With PBE, we obtain for a 2D sheet of SbNbSe4 (+0.75% in-plane biaxial strain) an avg. NN distance r_NN of 2.642 Å, a thickness between the outermost atoms of 3.110 Å, a shortest bond length from Nb to its first coordination sphere of 2.588 Å and a d_max from Nb to its first coordination shell of 2.645 Å. Calculations on AlPS4 (space group P-42c) (+2.4% biaxial strain in (001), no Poisson relaxation) with PBE+D3(BJ) yield an avg. NN distance r_NN of 2.109 Å, a shortest bond length from P to its first coordination sphere of 2.075 Å and a d_max from P to its first coordination shell of 2.075 Å. Calculations on AlBNAs (space group P-6m2) (under uniaxial strain of +2% in the [11-20] direction, other dimensions fixed) with PBE+D3(BJ) yield an avg. NN distance r_NN of 1.893 Å, a shortest bond length from B to its first coordination sphere of 1.893 Å and a d_max from B to its first coordination shell of 1.903 Å. Calculations on Mo6PbSe4S4 (space group P-1) (+1% biaxial strain in (001), no Poisson relaxation) with PBE yield an avg. NN distance r_NN of 2.495 Å, a shortest bond length from Pb to its first coordination sphere of 2.926 Å and a d_max from Pb to its first coordination shell of 3.335 Å. Calculations on 4H-Ag (+6.75% shear deformation between [1-100] and [0001]) with PBE yield an avg. NN distance r_NN of 2.877 Å, a shortest bond length from Ag to its first coordination sphere of 2.871 Å and a d_max from Ag to its first coordination shell of 3.065 Å. Calculations on HgZn2Sn3P6 (space group P-4m2) (+3% biaxial strain in (001), no Poisson relaxation) with PBE yield an avg. NN distance r_NN of 2.532 Å, a shortest bond length from Sn to its first coordination sphere of 2.604 Å and a d_max from Sn to its first coordination shell of 2.609 Å. With PBEsol, we obtain for Fe3CoMnNi (space group P4mm) (at the lattice parameters of Fe3CoPdNi) an avg. NN distance r_NN of 2.480 Å and a ⟨d_NN⟩ (Mn site, 12-fold coordination) of 2.574 Å. With PBE, we obtain for AlTaO4 (space group Cmc21) (at the lattice parameters of ScTaO4) an avg. NN distance r_NN of 1.862 Å. With PBE+D3(BJ), we obtain for ZnSnO2 (space group Imma) (at the lattice parameters of CdSnO2) an avg. NN distance r_NN of 2.105 Å and a ⟨d_NN⟩ (Zn site, 4-fold coordination) of 2.052 Å. With PBE, we obtain for a 2D sheet of WS2 (-2% in-plane biaxial strain) an avg. NN distance r_NN of 2.407 Å, a thickness between the outermost atoms of 3.189 Å, a shortest bond length from S to its first coordination sphere of 2.407 Å and a d_max from S to its first coordination shell of 2.407 Å. Calculations on Li6Pb5Al (space group P3m1) (at the lattice parameters of Li6In5Al) with PBE yield an avg. NN distance r_NN of 2.849 Å and a mean radius of the first coordination shell around the lead site of 3.095 Å. Calculations on CsCl-type CsAu (under uniaxial strain of +2% in the [110] direction, other dimensions fixed) with PBE yield an avg. NN distance r_NN of 3.786 Å, a shortest bond length from Cs to its first coordination sphere of 3.786 Å and a d_max from Cs to its first coordination shell of 3.837 Å. Calculations on a 2D sheet of InGaS2 (at the lattice parameters of InGaSe2) with PBEsol yield an avg. NN distance r_NN of 2.475 Å, a thickness between the outermost atoms of 4.755 Å and a ⟨d_NN⟩ (S site, 3-fold coordination) of 2.475 Å. With PBE, we obtain for TiPdSi2 (space group Pmn21) (-4.5% biaxial strain in (001), no Poisson relaxation) an avg. NN distance r_NN of 2.460 Å, a shortest bond length from Ti to its first coordination sphere of 2.499 Å and a d_max from Ti to its first coordination shell of 3.303 Å. Calculations on Al2NiAg (space group R3m) (on the lattice of Co2NiAg) with PBEsol yield an avg. NN distance r_NN of 2.461 Å and a ⟨d_NN⟩ (Al site, 12-fold coordination) of 2.583 Å. With PBE, we obtain for HgHfNSb (space group P3m1) (at the lattice parameters of HgTiNSb) an avg. NN distance r_NN of 2.284 Å and a mean radius of the first coordination shell around the hafnium site of 1.908 Å. Calculations on ReWMo2O12 (space group I4mm) (+2.4% uniaxial strain along [001], other dimensions held) with PBEsol yield an avg. NN distance r_NN of 1.817 Å, a shortest bond length from O to its first coordination sphere of 1.730 Å and a d_max from O to its first coordination shell of 1.916 Å. With PBE, we obtain for CoNiSi4 (space group P4/mmm) (+1.5% biaxial strain in (001), no Poisson relaxation) an avg. NN distance r_NN of 2.351 Å, a shortest bond length from Co to its first coordination sphere of 2.347 Å and a d_max from Co to its first coordination shell of 2.347 Å. Calculations on TaW (space group Cmmm) (under uniaxial strain of +3% in the [100] direction, other dimensions fixed) with PBEsol yield an avg. NN distance r_NN of 2.797 Å, a shortest bond length from W to its first coordination sphere of 2.797 Å and a d_max from W to its first coordination shell of 2.817 Å. With LDA, we obtain for In5GaP6 (space group Pm) (under uniaxial strain of -4.5% in the [010] direction, other dimensions fixed) an avg. NN distance r_NN of 2.426 Å, a shortest bond length from P to its first coordination sphere of 2.326 Å and a d_max from P to its first coordination shell of 2.531 Å. With PBEsol, we obtain for γ-Ni (under uniaxial strain of -2.25% in the [110] direction, other dimensions fixed) an avg. NN distance r_NN of 2.395 Å, a shortest bond length from Ni to its first coordination sphere of 2.395 Å and a d_max from Ni to its first coordination shell of 2.450 Å. With PBEsol, we obtain for Zr4W3N7 (space group C2/m) (at the lattice parameters of Zr4Nb3N7) an avg. NN distance r_NN of 2.163 Å and a ⟨d_NN⟩ (W site, 6-fold coordination) of 2.254 Å. With PBEsol, we obtain for a 2D sheet of SnI2 an avg. NN distance r_NN of 3.163 Å, a thickness between the outermost atoms of 3.684 Å, a lattice parameter a of 4.455 Å and a ⟨d_NN⟩ (Sn site, 6-fold coordination) of 3.163 Å. With PBEsol, we obtain for V2CrTa3C6 (space group C2/m) (+2.4% biaxial strain in (100), no Poisson relaxation) an avg. NN distance r_NN of 2.151 Å, a shortest bond length from Cr to its first coordination sphere of 2.127 Å and a d_max from Cr to its first coordination shell of 2.158 Å. With PBE, we obtain for cubic SrHfO3 (space group Pm-3m) (under uniaxial strain of +1.6% in the [110] direction, other dimensions fixed) an avg. NN distance r_NN of 2.247 Å, a shortest bond length from O to its first coordination sphere of 2.069 Å and a d_max from O to its first coordination shell of 2.086 Å. Calculations on NaBaCeSbO6 (space group F-43m) (under uniaxial strain of -1.5% in the [111] direction) with PBEsol (remark: doubtful: the cells may differ in a second way, such as a distortion that only some of them made, so their differences needn't come from the stated change) yield an avg. NN distance r_NN of 2.183 Å, a shortest bond length from Ce to its first coordination sphere of 2.193 Å and a d_max from Ce to its first coordination shell of 2.204 Å. Calculations on akimotoite (MgSiO3) (space group R-3) (+3% biaxial strain in the (0001) plane, other dimensions held) with PBEsol yield an avg. NN distance r_NN of 1.856 Å, a shortest bond length from Mg to its first coordination sphere of 2.041 Å and a d_max from Mg to its first coordination shell of 2.225 Å. With PBE, we obtain for HfSiO4 (space group Cmmm) (+2.4% biaxial strain in (001), no Poisson relaxation) an avg. NN distance r_NN of 1.897 Å, a shortest bond length from Hf to its first coordination sphere of 2.067 Å and a d_max from Hf to its first coordination shell of 2.178 Å. Calculations on Mn6RuPdN2 (space group P4/mmm) (+1.5% biaxial strain in (001), no Poisson relaxation) with PBE (remark: doubtful) yield an avg. NN distance r_NN of 2.110 Å, a shortest bond length from Mn to its first coordination sphere of 1.938 Å and a d_max from Mn to its first coordination shell of 1.975 Å. Calculations on ScInN2 (space group R-3m) (+1.6% biaxial strain in (0001), no Poisson relaxation) with PBEsol yield an avg. NN distance r_NN of 2.285 Å, a shortest bond length from In to its first coordination sphere of 2.344 Å and a d_max from In to its first coordination shell of 2.344 Å. With PBE, we obtain for Ge5SiN8 (space group R-3m) (+2.25% biaxial strain in the (11-20) plane, other dimensions held) an avg. NN distance r_NN of 1.962 Å, a shortest bond length from Si to its first coordination sphere of 1.958 Å and a d_max from Si to its first coordination shell of 1.970 Å. With PBE, we obtain for CdMg3O4 (space group P3m1) (+3.6% shear strain between [0001] and [11-20]) an avg. NN distance r_NN of 2.011 Å, a shortest bond length from Mg to its first coordination sphere of 1.983 Å and a d_max from Mg to its first coordination shell of 2.030 Å.